formula, symmetry, method, remark, energy of mixing from GaSb and AlSb in the F-43m structure [meV/atom]
AlGaSb2, P-4m2, PBE0, doubtful: it includes the strain energy of another functional's geometry, 1.381